* Zn4MnS5 (No. 156): DFT (r2SCAN) average on-site harmonic force constant for zinc 110 N/m, average on-site harmonic force constant for manganese 121 N/m, average on-site harmonic force constant for sulfur 148 N/m
* BaGeSe2 (Pmc21): r2SCAN+rVV10 F_vib including zero-point energy at 50 K 21 meV/atom, F_vib including zero-point energy at 100 K 14 meV/atom, F_vib including zero-point energy at 200 K -12 meV/atom, F_vib including zero-point energy at 298 K -51 meV/atom, F_vib including zero-point energy at 600 K -212 meV/atom, F_vib including zero-point energy at 1000 K -487 meV/atom
* Ge2Se3 (No. 166), at 300 K: r2SCAN+rVV10 median heat-carrier speed in the least thermally conductive direction 1.5 km s⁻¹, median phonon scattering time for heat-carrying modes in the direction of poorest heat conduction 27 ps
* Mg2ScSbO6 (No. 146): DFT (r2SCAN) minimum antimony–oxygen bond distance d_min 1.97 Å, minimum magnesium–oxygen bond distance d_min 2.03 Å, minimum scandium–oxygen bond distance d_min 2.05 Å
* ZrAs2 (Pnma), holes: HSE06 + spin-orbit coupling Seebeck coefficient at 900 K and a carrier concentration of 1e+18 cm⁻³ -6 uV/K, Seebeck coefficient at 900 K and a carrier concentration of 1e+19 cm⁻³ -6 uV/K, Seebeck coefficient at 900 K and a carrier concentration of 1e+20 cm⁻³ -1 uV/K, Seebeck coefficient at 900 K and a carrier concentration of 1e+21 cm⁻³ 36 uV/K
* Ba2Zn2Sb2O (No. 194), n-type carriers: HSE06 + spin-orbit coupling Seebeck coefficient at 600 K and a carrier concentration of 1e+18 cm⁻³ -563 uV/K, Seebeck coefficient at 600 K and a carrier concentration of 1e+19 cm⁻³ -366 uV/K, Seebeck coefficient at 600 K and a carrier concentration of 1e+20 cm⁻³ -179 uV/K, Seebeck coefficient at 600 K and a carrier concentration of 1e+21 cm⁻³ -55 uV/K
* SrPtO3 (No. 63), at 600 K: DFT (r2SCAN) frequency at which the normalised accumulated lattice thermal conductivity reaches 50% 101 1/cm, frequency at which the normalised accumulated lattice thermal conductivity reaches 90% 249 1/cm
* Li2ZnSnS4 (Pc), holes: r2SCAN + spin-orbit coupling peak relaxation-time-normalized power factor at 300 K 11 ×10¹⁰ W/(m K² s), peak relaxation-time-normalized power factor at 600 K 26 ×10¹⁰ W/(m K² s), peak relaxation-time-normalized power factor at 900 K 34 ×10¹⁰ W/(m K² s)